Crystal; Case; Method; Remark; Result
gas-phase abstraction Mo((CH3)3CN)2(N(CH3)2)2 + H → Mo(CH3C(CH2)(CH3)N)((CH3)3CN)(N(CH3)2)2 + H2; -; transition-state theory with Eckart tunneling on r2SCAN-D4//ωB97X-D3(BJ); not checked against measurements; "log10 of the rate constant in cm³ molecule⁻¹ s⁻¹ (100 °C, high-pressure limit) -11.9; log10 of the rate constant in cm³ molecule⁻¹ s⁻¹ (200 °C, high-pressure limit) -11.6; log10 of the rate constant in cm³ molecule⁻¹ s⁻¹ (300 °C, high-pressure limit) -11.3; log10 of the rate constant in cm³ molecule⁻¹ s⁻¹ (400 °C, high-pressure limit) -11.2"
clean monoclinic HfO2(-111) surface; F atom (bonded to 2 Hf of the surface) of reacted NF3 (split into NO (with O from the slab, with no bond to the surface) and 3 × F (on Hf)), surface coverage 0.76 nm⁻²; r2SCAN ΔSCF on r2SCAN+rVV10 geometries; "its lab check passed, but had no case like this; other products may be lower"; core-level F 1s binding energy (from the vacuum level of the adsorbate-free surface, calibrated to one measured line) 690.41 eV
amorphous SiO2 with 4.1 OH per nm²; trimethylindium adsorbed, 1.45 nm² cell; transition-state theory on ωB97M-V//r2SCAN+rVV10; "not checked against measurements; one patch of a glass that a learned potential made; the slab has a lower form"; "Arrhenius activation energy of molecular desorption (250 °C) 0.73 eV; log10 of the rate constant of molecular desorption in s⁻¹ (150 °C) 9.2; log10 of the rate constant of molecular desorption in s⁻¹ (250 °C) 10.9; log10 of the rate constant of molecular desorption in s⁻¹ (350 °C) 12.0; log10 of the rate constant of molecular desorption in s⁻¹ (450 °C) 12.8"
low-density amorphous InGaZnO4 (5.53 g/cm³); "O atom (bonded to 1 In, 1 Ga and 1 Zn; to 1 In, 2 Ga and 1 Zn without the defect; 2.77 Å from the defect) at an O vacancy (charge 0; the missing O was bonded to 1 In, 1 Ga and 1 Zn; nearest metals Ga at 1.6 Å, In at 1.8 Å, Zn at 1.9 Å, Zn at 3.1 Å and Zn at 3.1 Å)"; HSE06 on r2SCAN geometries; "such values missed their lab check; a learned potential made the glass; includes a lasting rearrangement of the glass"; quadrupole coupling C_Q of ¹⁷O 4.76 MHz